Simulation summary

Q: What does r2SCAN give for a (NH4)3MgZn4In2F15(001) slab [C2, no. 5]?
A: The surface energy is 0.49 J m-2.